First-principles data

Calculations on the Ga0.6875In0.3125As/Al0.625Ga0.375As0.75Sb0.25 heterojunction on a (001) In0.25Al0.75As substrate with HSE06+SOC yield a CBM of Al0.625Ga0.375As0.75Sb0.25 relative to Ga0.6875In0.3125As of 0.809 eV, a VBM of Ga0.6875In0.3125As relative to Al0.625Ga0.375As0.75Sb0.25 of 0.0233 eV, a calculated band gap of Ga0.6875In0.3125As of 0.801 eV and a calculated band gap of Al0.625Ga0.375As0.75Sb0.25 of 1.63 eV.

With HSE06+SOC, we obtain for the MgSe/InP heterojunction on a (110) InP substrate (remark: this method failed a lab check: barrier for electrons) a CBM of InP relative to MgSe of -0.768 eV.

Calculations on CdSe/Zn0.1875Cd0.0625Mg0.75Se on Zn0.125Cd0.875Se(001) with HSE06+SOC yield a CBM of Zn0.1875Cd0.0625Mg0.75Se relative to CdSe of 1.02 eV, a VBM of CdSe relative to Zn0.1875Cd0.0625Mg0.75Se of 0.503 eV, a calculated band gap of CdSe of 1.37 eV and a calculated band gap of Zn0.1875Cd0.0625Mg0.75Se of 2.90 eV.

With a dielectric-dependent hybrid+SOC, we obtain for the BiLuO3/CaSnO3 heterojunction on a (001) LaScO3 substrate (remark: this method failed a lab check: barrier for electrons) a CBM of CaSnO3 relative to BiLuO3 of -0.810 eV.

With HSE06+SOC, we obtain for the InP/AlAs heterojunction on a (001) In0.96Ga0.04P substrate a CBM of AlAs relative to InP of 0.316 eV, a VBM of InP relative to AlAs of -0.0431 eV, a calculated band gap of InP of 1.39 eV and a calculated band gap of AlAs of 1.67 eV.

Calculations on GaAs0.3125Sb0.6875/In0.0625Al0.9375As on In0.21Al0.79As(110) with HSE06+SOC yield a CBM of In0.0625Al0.9375As relative to GaAs0.3125Sb0.6875 of 0.143 eV, a VBM of GaAs0.3125Sb0.6875 relative to In0.0625Al0.9375As of 1.34 eV, a calculated band gap of GaAs0.3125Sb0.6875 of 0.459 eV and a calculated band gap of In0.0625Al0.9375As of 1.94 eV.

Calculations on the Ge0.3125Si0.6875/Ge0.28125Si0.71875 heterojunction on a (001) Si substrate with HSE06+SOC yield a CBM of Ge0.28125Si0.71875 relative to Ge0.3125Si0.6875 of -0.0127 eV, a VBM of Ge0.3125Si0.6875 relative to Ge0.28125Si0.71875 of 0.0318 eV, a calculated band gap of Ge0.3125Si0.6875 of 0.896 eV and a calculated band gap of Ge0.28125Si0.71875 of 0.915 eV.

Calculations on the β-Ga1.5In0.5O3/β-In0.25Al0.75GaO3 heterojunction on a (−201) β-In0.25Ga1.75O3 substrate with a dielectric-dependent hybrid+SOC yield a CBM of β-In0.25Al0.75GaO3 relative to β-Ga1.5In0.5O3 of 0.602 eV, a calculated band gap of β-Ga1.5In0.5O3 of 4.54 eV and a calculated band gap of β-In0.25Al0.75GaO3 of 5.32 eV.

Calculations on the Ge0.90625Si0.09375/Si0.5625Ge0.375Sn0.0625 heterojunction on a (001) Si0.75Ge0.25 substrate with HSE06+SOC yield a CBM of Si0.5625Ge0.375Sn0.0625 relative to Ge0.90625Si0.09375 of -0.231 eV, a VBM of Ge0.90625Si0.09375 relative to Si0.5625Ge0.375Sn0.0625 of 0.318 eV, a calculated band gap of Ge0.90625Si0.09375 of 0.634 eV and a calculated band gap of Si0.5625Ge0.375Sn0.0625 of 0.721 eV.

Calculations on the InP0.4375As0.5625/InP0.875As0.125 heterojunction on a (001) InP substrate with HSE06+SOC yield a CBM of InP0.875As0.125 relative to InP0.4375As0.5625 of 0.199 eV, a VBM of InP0.4375As0.5625 relative to InP0.875As0.125 of 0.269 eV, a calculated band gap of InP0.4375As0.5625 of 0.767 eV and a calculated band gap of InP0.875As0.125 of 1.23 eV.

Calculations on In0.875Ga0.125As/In0.75Al0.25As0.5P0.5 on InAs(001) with HSE06+SOC yield a CBM of In0.75Al0.25As0.5P0.5 relative to In0.875Ga0.125As of 0.546 eV, a VBM of In0.875Ga0.125As relative to In0.75Al0.25As0.5P0.5 of 0.195 eV, a calculated band gap of In0.875Ga0.125As of 0.256 eV and a calculated band gap of In0.75Al0.25As0.5P0.5 of 0.997 eV.

As measured, the interface of AlSb with InAs has a conduction band offset of 1.35 eV (AlSb's edge is the higher, 300 K). As measured, the interface of InAs with AlSb has a valence band offset of 0.11 eV (AlSb's edge is the higher, 300 K). With HSE06+SOC, we obtain for the InAs/AlSb heterojunction on a (001) AlSb substrate a CBM of AlSb relative to InAs of 1.47 eV, a VBM of InAs relative to AlSb of -0.105 eV, a calculated band gap of InAs of 0.175 eV and a calculated band gap of AlSb of 1.54 eV.

With HSE06+SOC, we obtain for the Ga0.8125Al0.1875N/Ga0.25Al0.75N heterojunction on a (0001) Al0.625Ga0.375N substrate a CBM of Ga0.25Al0.75N relative to Ga0.8125Al0.1875N of 0.726 eV, a calculated band gap of Ga0.8125Al0.1875N of 3.66 eV and a calculated band gap of Ga0.25Al0.75N of 4.86 eV.

Calculations on the In0.25Ga0.75As0.4375P0.5625/Al0.8125In0.1875P heterojunction on a (001) GaAs substrate with HSE06+SOC yield a CBM of Al0.8125In0.1875P relative to In0.25Ga0.75As0.4375P0.5625 of -0.182 eV, a VBM of In0.25Ga0.75As0.4375P0.5625 relative to Al0.8125In0.1875P of 0.622 eV, a calculated band gap of In0.25Ga0.75As0.4375P0.5625 of 1.60 eV and a calculated band gap of Al0.8125In0.1875P of 2.04 eV.

With HSE06+SOC, we obtain for the In0.375Ga0.625As0.0625Sb0.9375/Al0.1875In0.8125As heterojunction on a (001) In0.125Al0.875Sb substrate a CBM of Al0.1875In0.8125As relative to In0.375Ga0.625As0.0625Sb0.9375 of -0.423 eV, a VBM of In0.375Ga0.625As0.0625Sb0.9375 relative to Al0.1875In0.8125As of 0.533 eV, a calculated band gap of In0.375Ga0.625As0.0625Sb0.9375 of 0.246 eV and a calculated band gap of Al0.1875In0.8125As of 0.356 eV.

With HSE06+SOC, we obtain for the In0.25Ga0.75As0.6875Sb0.3125/Al0.5625Ga0.4375As0.4375Sb0.5625 heterojunction on a (001) InP substrate a CBM of Al0.5625Ga0.4375As0.4375Sb0.5625 relative to In0.25Ga0.75As0.6875Sb0.3125 of 0.789 eV, a VBM of In0.25Ga0.75As0.6875Sb0.3125 relative to Al0.5625Ga0.4375As0.4375Sb0.5625 of 0.110 eV, a calculated band gap of In0.25Ga0.75As0.6875Sb0.3125 of 0.550 eV and a calculated band gap of Al0.5625Ga0.4375As0.4375Sb0.5625 of 1.45 eV.

Calculations on the Ga0.625In0.375N/In0.0625Al0.8125Ga0.125N heterojunction on a (0001) ZnO substrate with HSE06+SOC yield a CBM of In0.0625Al0.8125Ga0.125N relative to Ga0.625In0.375N of 1.66 eV, a calculated band gap of Ga0.625In0.375N of 1.87 eV and a calculated band gap of In0.0625Al0.8125Ga0.125N of 4.21 eV.

Calculations on the Al0.5625In0.4375P/ZnSe heterojunction on a (110) Ge substrate with HSE06+SOC (remark: this method failed a lab check: barrier for electrons) yield a CBM of ZnSe relative to Al0.5625In0.4375P of -0.0845 eV.

With HSE06+SOC, we obtain for the GaSb/In0.375Al0.625As0.8125Sb0.1875 heterojunction on a (001) GaSb substrate a CBM of In0.375Al0.625As0.8125Sb0.1875 relative to GaSb of -0.151 eV, a VBM of GaSb relative to In0.375Al0.625As0.8125Sb0.1875 of 0.588 eV, a calculated band gap of GaSb of 0.589 eV and a calculated band gap of In0.375Al0.625As0.8125Sb0.1875 of 1.03 eV.

Calculations on the Ge0.8125Si0.1875/Si heterojunction on a (001) Si0.5Ge0.5 substrate with HSE06+SOC yield a CBM of Si relative to Ge0.8125Si0.1875 of -0.610 eV, a VBM of Ge0.8125Si0.1875 relative to Si of 0.590 eV, a calculated band gap of Ge0.8125Si0.1875 of 0.812 eV and a calculated band gap of Si of 0.793 eV.

With HSE06+SOC, we obtain for In0.75Ga0.25As0.4375P0.5625/In0.5Al0.5As0.5P0.5 on InP(001) a CBM of In0.5Al0.5As0.5P0.5 relative to In0.75Ga0.25As0.4375P0.5625 of 0.591 eV, a VBM of In0.75Ga0.25As0.4375P0.5625 relative to In0.5Al0.5As0.5P0.5 of 0.186 eV, a calculated band gap of In0.75Ga0.25As0.4375P0.5625 of 0.999 eV and a calculated band gap of In0.5Al0.5As0.5P0.5 of 1.78 eV.

With HSE06+SOC, we obtain for the Cd0.5625Zn0.4375Se/Hg0.3125Cd0.6875S0.875Se0.125 heterojunction on a (001) InP substrate a CBM of Hg0.3125Cd0.6875S0.875Se0.125 relative to Cd0.5625Zn0.4375Se of -0.548 eV, a VBM of Cd0.5625Zn0.4375Se relative to Hg0.3125Cd0.6875S0.875Se0.125 of 0.231 eV, a calculated band gap of Cd0.5625Zn0.4375Se of 1.68 eV and a calculated band gap of Hg0.3125Cd0.6875S0.875Se0.125 of 1.37 eV.

Calculations on the Al0.125Ga0.875As0.5625Sb0.4375/In0.4375Al0.1875Ga0.375As heterojunction on a (001) InP substrate with HSE06+SOC yield a CBM of In0.4375Al0.1875Ga0.375As relative to Al0.125Ga0.875As0.5625Sb0.4375 of -0.320 eV, a VBM of Al0.125Ga0.875As0.5625Sb0.4375 relative to In0.4375Al0.1875Ga0.375As of 0.395 eV, a calculated band gap of Al0.125Ga0.875As0.5625Sb0.4375 of 0.843 eV and a calculated band gap of In0.4375Al0.1875Ga0.375As of 0.918 eV.

With HSE06+SOC, we obtain for the In0.25Ga0.75As0.0625Sb0.9375/AlSb0.8125As0.1875 heterojunction on a (001) GaSb substrate a CBM of AlSb0.8125As0.1875 relative to In0.25Ga0.75As0.0625Sb0.9375 of 0.509 eV, a VBM of In0.25Ga0.75As0.0625Sb0.9375 relative to AlSb0.8125As0.1875 of 0.586 eV, a calculated band gap of In0.25Ga0.75As0.0625Sb0.9375 of 0.345 eV and a calculated band gap of AlSb0.8125As0.1875 of 1.44 eV.